First-principles data

With r2SCAN+rVV10, we obtain for a surface Zr atom (bonded to 6 O, and to N of the adsorbate; 1.0 Å below the adsorbate-free surface's top heavy atom) beside the adsorbed product of the step O-H* + O-Hf(C5H5)(NMe2)2* → (O)2Hf(C5H5)(NMe2)* + HNMe2 (earlier: HfCp(NMe2)3 binds at O-H and loses NMe2 as HNMe2) on OH-terminated m-ZrO$_2$(001) (7.5 bridging OH nm⁻²) (coverage 0.93 per nm²) (remark: the product may have lower forms) a shortest Zr–O bond length of 2.00 angstrom, a max. Zr-O bond distance of 2.41 angstrom and a surface–adsorbate Zr–N bond length of 2.45 angstrom.